GGA-PBEsol predicts that a sheet of MoTe2 (two layers, turned 180°, Te over Mo) has an IP of 3.89 eV.
HSE06@PBE predicts that trigonal ordered KPbP$_{0.5}$Sb$_{0.5}$ (space group P3m1) has a calculated electronic band gap of 0.52 eV.
GGA-PBE gives trigonal Pb$_{2}$MnSe$_{2}$Te (space group P3m1) a maximum spin magnetic moment on a single atom of 4.130 Bohr magnetons.
GGA-PBEsol gives V3Mn3Sn2 (space group P-6m2) an electronic DOS in a window of about ±0.4 eV centered on the Fermi energy of 0.901 states/eV per atom, a degree of spin polarisation around E$_{F}$ of 8.15 % and a maximum spin magnetic moment on a single atom of 1.525 Bohr magnetons.